Computed values

Q: What does r2SCAN give for Ag$_2$CsS$_2$ (I4/mmm, No. 139)?
A: The net magnetic moment is 0.00 μB per atom.

Task: estimate the r2SCAN result for SnRh$_3$Ni$_9$Sb$_8$Te$_7$ (P3m1, No. 156).
Answer: net magnetic moment 0.00 μB per atom

Q: What does r2SCAN give for Ag$_2$Eu$_2$Ca (P4/mbm, No. 127)?
A: The net magnetic moment is 0.00 μB per atom.

Task: estimate the r2SCAN result for wurtzite-stannite copper zinc germanium sulfide.
Answer: net magnetic moment 0.00 μB per atom

Q: What does r²SCAN+rVV10 give for ZnPdTi$_6$ (P4mm, No. 99)?
A: The net magnetic moment is 0.00 μB per atom.

Q: What does r²SCAN+rVV10 give for BiBeSiBO6 (Pca21)?
A: The net magnetic moment is 0.00 μB per atom.

Q: What does r2SCAN give for Y3Pt (Pnma)?
A: The net magnetic moment is 0.14 μB per atom.

Q: What does r²SCAN+rVV10 give for Ag4TeO5 (C2/c)?
A: The net magnetic moment is 0.00 μB per atom.

Q: What does HSEsol give for BeMgSi$_2$P$_4$ (Pc, No. 7)?
A: The net magnetic moment is 0.00 μB per atom.

Task: estimate the HSE06 result for NbBa$_2$TlO$_6$ (Fm$\bar{3}$m, No. 225).
Answer: net magnetic moment 0.00 μB per atom

Q: What does r2SCAN give for Ta$_4$In$_4$LaBa$_7$O$_{24}$ (P$\bar{4}$2m, No. 111)?
A: The net magnetic moment is 0.00 μB per atom.

Q: What does r²SCAN+rVV10 give for Sc$_9$K$_2$Te$_{10}$ (P$\bar{3}$m1, No. 164) (remark: the magnetic order is undecided)?
A: The net magnetic moment is 0.08 μB per atom.

Task: estimate the r2SCAN result for In3W2Se7 (P-6).
Answer: net magnetic moment 0.00 μB per atom

Q: What does r²SCAN+rVV10 give for Mg2Ga2Se5 (P-3m1)?
A: The net magnetic moment is 0.00 μB per atom.

Q: What does r²SCAN+rVV10 give for GaYNaSbO$_6$ (Pc, No. 7)?
A: The net magnetic moment is 0.00 μB per atom.

Q: What does r2SCAN give for SnPt$_5$Si (P4/mmm, No. 123)?
A: The net magnetic moment is 0.00 μB per atom.

Q: What does r2SCAN give for Al$_4$Mg$_{19}$Ba$_6$ (Immm, No. 71) (remark: the magnetic order is undecided)?
A: The net magnetic moment is 0.03 μB per atom.

Q: What does r2SCAN give for MoSi (P4/nmm)?
A: The net magnetic moment is 0.00 μB per atom.

Q: What does PBEsol give for HfLaN$_2$ (R$\bar{3}$m, No. 166)?
A: The net magnetic moment is 0.00 μB per atom.

Task: estimate the r²SCAN+U result for Mo$_7$Si$_{16}$PO$_{47}$N (P1, No. 1) (remark: the magnetic order is undecided).
Answer: net magnetic moment 0.03 μB per atom

Task: estimate the r2SCAN result for ZnCdRh$_4$Te$_2$ (I4/mmm, No. 139).
Answer: net magnetic moment 0.00 μB per atom

Q: What does r2SCAN give for TiHf$_2$Lu$_3$C$_4$ (P$\bar{3}$m1, No. 164) (remark: the magnetic order is undecided)?
A: The net magnetic moment is 0.03 μB per atom.

Q: What does r²SCAN+D4 give for GeSiSe$_4$ (P2$_1$, No. 4)?
A: The net magnetic moment is 0.00 μB per atom.

Task: estimate the r2SCAN result for CoOs2Au2Al4 (I4mm) (remark: the magnetic order is undecided).
Answer: net magnetic moment 0.05 μB per atom